First-principles data

* non-crystalline InGaZnO4 formed by cooling at 270 kelvin per picosecond, O atom (neighbours Ga at 1.84 Å (which has 4 O), In at 2.05 Å (4 O), In at 2.20 Å (6 O)), defect-free, quenched sample 2, 1 eV broadening, energy scale calibrated to ZnO's measured peak: LAK with a full core hole on r2SCAN geometries (remark: not checked against measurements; a learned potential made the glass) absolute height of the 1st of 3 peaks in the oxygen K-edge absorption spectrum 1.02 Mb, O K-edge absorption cross section at the 2nd of 3 peaks 0.73 Mb, O K-edge XAS peak height (absolute cross section, 3rd of 3 peaks) 0.37 Mb
* amorphous phase of In-Ga-Zn-O with 5:1:3 cation stoichiometry, O atom (neighbours Zn at 2.07 Å (which has 4 O), In at 2.13 Å (5 O), In at 2.17 Å (6 O), In at 2.18 Å (6 O)), defect-free, quenched sample 4, 1 eV broadening, energy scale calibrated to ZnO's measured peak: r2SCAN with a full core hole (remark: not checked against measurements; a learned potential made the glass) absolute height of the 1st of 3 peaks in the oxygen K-edge absorption spectrum 0.92 Mb, O K-edge absorption cross section at the 2nd of 3 peaks 0.83 Mb, O K-edge XAS peak height (absolute cross section, 3rd of 3 peaks) 0.71 Mb